First-principles data

* monoclinic Mo1 O6 Sr3 in P2_1/c, #14, pressurized to 6 GPa: DFT (PBEsol) theoretical band gap 2.40 eV